DFT results

formula; case; theory; remark; Ns↑ − Ns↓ in the atom's PAW sphere [electrons]; spin-up minus spin-down p occupancy of the atom's PAW sphere [electrons]
InGaZnO4 in a low-density amorphous state at 5.24 g/cm³; "O atom (neighbours Ga at 1.86 Å (which has 3 O), Ga at 1.88 Å (4 O), In at 2.24 Å (6 O); 3.08 Å from the defect) at an O vacancy (charge +1; the missing O was bonded to 1 Ga and 2 Zn; nearest metals Ga at 1.9 Å, Zn at 2.3 Å, Zn at 2.3 Å, Zn at 3.1 Å and In at 3.7 Å)"; LAK on r2SCAN geometries; "a learned potential made the glass; this form is never the stable one in HSE06"; 0.009; 0.046